mullite-type Bi2Al4O9(001) on a tetragonal BaCu2O2(001) substrate was studied in r²SCAN+rVV10 with HSE06 band edges, where its VBO (Bi2Al4O9 relative to BaCu2O2) equals -2.46 eV and its CBO (Bi2Al4O9 relative to BaCu2O2) equals -1.18 eV. Sb_Si substitutional defect at the Si(001)/C49-TiSi2(010) interface (0.84×10¹⁴ per cm²) was studied in r2SCAN (remark: the contact is strongly strained; the reference site may not be converged; an idealized interface; this method failed its lab check), where its interface segregation energy E_seg with respect to bulk Si equals -0.97 eV and its dopant energy at the interface minus that in bulk C49-TiSi2 equals -1.94 eV.